{"compound": "monoclinic zirconia", "system": "substitutional Os on the Zr site (OsZr), charge +1, spin 3/2, about C1 symmetry, nucleus: Zr with 7 O at 2.04 to 2.25 Å, 3.22 Å from the atom with the most spin", "method": "r2SCAN on HSE06 geometries", "Voronoi spin population of the atom [electrons]": 0.004}